DFT results

tetragonal AgAlSe2(110)/chalcopyrite MgGeP2(110) was studied in r²SCAN+rVV10, where its work of separation W_sep equals 1.45 J m⁻², its shortest interatomic distance across the interface equals 2.32 Å and its interface dipole potential step equals 0.23 eV.